evGW0 from r²SCAN gives SrAg2GeS4 in I222 a minimum direct band gap (evGW0) of 2.09 eV.

r²SCAN predicts that B2 ZrCo has a maximum local magnetic moment of 1.50 Bohr magnetons, a magnetization of 0.35 T, an absolute value of the spin polarization at E_F of 56 % and an energy by which FM order is favored over the best competing order of 16.9 meV per magnetic atom.

r²SCAN gives the (10-4) surface plane of Ba6Ga2O in P2_1/c (remark: on (10−4), N next to Ba, H to Ba and Ga) a dissociative chemisorption energy of NH3 with fragments on neighbouring sites at the r²SCAN level of -1.52 eV.

r²SCAN gives Ti3W in P4/mmm a ρ_calc of 8.10 g cm⁻³, an E_hull (compound itself excluded from the hull) of 109 meV per atom, a cohesive energy of 5.42 eV per atom and a DOS at E_F of 1.36 per eV per atom.

r²SCAN predicts that the (-111) surface plane of Ba8Sr7TcO2(O2)15 in P1 has a γ_surf of 0.43 J m⁻².

r²SCAN predicts that the (103) surface plane of SrCu2O2 in I4_1/amd has a γ_surf of 0.90 J m⁻².

HSE06 predicts that ilmenite MgTiO3 has a theoretical band gap E_g of 5.32 eV. In the lab, it shows a band gap of 3.7 eV (298 K).

r²SCAN gives the (101) surface plane of NaAu2Al2 in P4/nmm a γ_surf of 0.78 J m⁻².

r²SCAN+rVV10 predicts that Ag2MgBr4 in I-42m has a formation energy from the elements of -0.90 eV per atom.

r²SCAN predicts that Ar at an interstitial site in Gd2TiO5 in Pnma has an Ar binding energy (one added atom) of -2.35 eV, a ΔV on adding one Ar atom of 11.0 Å^3 and a change in total magnetic moment of the cell on adding one Ar atom of 0.00 Bohr magnetons.

HSE06 gives NaBC in P6_3/mmc a theoretical band gap E_g of 1.89 eV.

r²SCAN predicts that Y3PdGe3 in Imm2 has a modulus of elasticity in shear of 41 GPa and a tensile modulus of 106 GPa.